compound	symmetry	case	method	remark	result	measured
cubic MgZn	Fd3̄m	-	LDA (VWN)	-	electronic density of states near the Fermi level (within about 0.2 eV) 0.338 states/eV per atom; mean Fermi velocity ⟨v_F⟩ 11.87 10⁵ m/s	-
HfMoN2	P4/mmm	-	PET-OMAD-S (machine-learned potential)	-	ΔE_f -1.11 eV atom⁻¹	-
orthorhombic Ge₂N₂O	Cmc2₁	ε_biax = +1% in the (001) plane	DFT (PBE)	doubtful	hole effective mass (harmonic mean over directions) 1.637 mₑ	-
zinc-blende boron phosphide	-	-	PBE+D3(BJ)	-	theoretical band gap 1.22 eV	band gap 2.0 eV (adamantine, 300 K)
In3Al2P5	I-4m2	-1% biaxial strain in the (001) plane	PET-OMat-S (machine-learned potential)	-	E_strained − E_unstrained 1.542 meV/atom; average in-plane stress (σ_xx + σ_yy)/2 (tensile > 0) -1.034 GPa	-
rhombohedral InGaO₃	R32	R3 chemical order, 75% hetero-pairs	HSE06@PBE	-	theoretical band gap 2.88 eV	InGaO3 (β-Ga2O3 type, C2/m): band gap 3.3 eV (approximate)
Mg2SnSiN4	I-4	-2% biaxial strain in the (001) plane	vdW-DF-cx	-	average electron effective mass 0.27 mₑ	-
hexagonal VN (vanadium nitride)	P6₃/mmc	-	DFT (PBE)	without LO-TO splitting	ω_max(Γ) 695 1/cm	-